Simulation summary

PBEsol predicts that orthorhombic MoW5Al8 (space group Cmmm) (remark: doubtful: the cell and its end members may not have kept one structure) has a mixing energy relative to W3Al4 and Mo3Al4 in the I4/mmm structure of -5.021 meV atom⁻¹.